Simulation summary

When ordered AgCl$_{0.5}$I$_{0.25}$Br$_{0.25}$ (No. 40) is calculated with LDA, the CBM effective mass is 0.22 mₑ.

We ran PET-OMat-S (machine-learned potential) on In6N2P3As (Cm) and found that its lowest optical-branch frequency at the BZ center (negative for an imaginary mode) is 49.14 1/cm.

We ran HSE06 on CeSn (I41/amd) (remark: doubtful: the run may have ended in a false, metastable or unconverged electronic or spin state) and found that its ΔH$_{f}$ is -0.73 eV per atom.

We ran r2SCAN on NbIr2Ru (Cmcm) (remark: doubtful: it includes the strain energy of another functional's geometry) and found that its ΔH$_{f}$ is -0.55 eV per atom.

When the zirconium tungsten selenide ZrW$_{2}$Se$_{8}$ (No. 164) is calculated with PET-OMat-S+D3(BJ) (machine-learned potential), the ΔH$_{f}$ is -0.21 eV per atom.

We ran r2SCAN+D3(BJ)-ATM on C$_{6}$H$_{16}$B$_{2}$Cl$_{4}$N$_{2}$ (No. 2) (+4.5% (001) biaxial strain) and found that its directionally averaged hole effective mass (harmonic mean) is 4.836 mₑ.

When the lanthanum silver sulfide La$_{4}$AgS$_{7}$ (No. 12) (+2.4% (010) biaxial strain) is calculated with r2SCAN, the volume is 26.0 Å3/atom.

When InGa$_{3}$BP$_{5}$ (No. 160) (-0.75% (11$\bar{2}$0) biaxial strain) is calculated with evGW0@r2SCAN, the calculated band gap is 0.97 eV.

We ran MACE-MPA-0 (machine-learned potential) on the strontium cobalt germanide Sr$_{2}$CoGe (No. 160) and found that its lowest optical-branch frequency at the BZ center (negative for an imaginary mode) is 69.78 1/cm.

We ran r2SCAN on FeCo2Pt4Ni (P2/m) (+1% biaxial strain in the (100) plane) and found that its net spin moment is 1.22 μB/atom.

We ran PBEsol on La$_{3}$Si$_{4}$Sn$_{2}$ (No. 12) and found that its volume is 23.9 Å3/atom.

We ran r2SCAN on GaBP2 (P-4m2) (on the lattice of GaBAs2) and found that its mean nearest-neighbour (NN) spacing is 2.216 Å and its mean bond length between the P site and its 4 nearest neighbours is 2.275 Å.